Calculated properties

formula	case	functional	remark	VDE of the anion [eV]
gaseous CHBr	name: bromomethylene	PBE0-D3(BJ)//ωB97X-D3(BJ)	not checked against measurements	1.88